With r2SCAN+rVV10, we obtain for Ba<sub>2</sub>As [P-3m1] (element: H) a mean hydrogen binding energy at interstitial sites of 0.88 eV, a volumetric swelling on hydrogen uptake of -22.9 % and a hydrogen uptake in atoms per formula unit of 1.